First-principles data

Ni2Co21B6 (Fm-3m) by GGA-PBE → E_f -0.13 eV atom⁻¹
Pt2GePb (Pmn21) by r2SCAN+rVV10 (remark: doubtful: it includes the strain energy of another functional's geometry) → E_f -0.34 eV atom⁻¹
Au4N3Cl3 (C2) by PET-OMat-S (machine-learned potential) → E_f 0.60 eV atom⁻¹
lanthanum scandium oxide LaScO3 (I4/mcm) by GGA-PBE → E_f -3.46 eV atom⁻¹
zirconium niobium hafnium silicide Zr2NbHfSi4 (Pm) by PET-OMat-S (machine-learned potential) → E_f -0.82 eV atom⁻¹
ordered InP0.6As0.4 (R3m) by r2SCAN+D3(BJ) → E_f -0.36 eV atom⁻¹
Mo4S4Se3Te (Pm) by rev-vdW-DF2 → E_f -0.80 eV atom⁻¹
In3GaSe2S2 (P3m1) by MACE-MPA-0+D3(BJ) (machine-learned potential) → E_f -0.55 eV atom⁻¹